crystal  functional  computed smallest direct gap [eV]
CuPt-ordered AlGaAs₂  GGA-PBE  0.672